Simulation summary

HISS gives an N dangling bond (backed by two Ga and one Al) near the interface of Si3N4 on the polar faces of Al0.25Ga0.75N (0.8 Å into the Al0.25Ga0.75N from interface 2, the N face, (000-1), of Al0.25Ga0.75N against Si3N4, total charge 0, reaction: N-H + H′2 → N-H′ + HH′) (remark: one path at one site in one model; more than one step, with one saddle converged; not checked against measurements) a transition-state energy ETS referenced to the isolated neutral passivated dangling bond and H2(g) of 2.34 eV.

RPBE gives a Ga DB backed by three N atoms near the interface of SiO2 with the polar faces of Al0.25Ga0.75N (0.6 Å into the Al0.25Ga0.75N from interface 1, the metal face, (0001), of Al0.25Ga0.75N against SiO2, total charge 0, reaction: among the atoms of Ga-H + H′2, a step that breaks Ga-H and H-H and forms Ga-O and H-H) (remark: one path at one site in one model; a more direct path may be much lower; the H2 is bound to the site; not checked against measurements) a transition-state energy ETS referenced to the isolated neutral passivated dangling bond and H2(g) of 0.63 eV.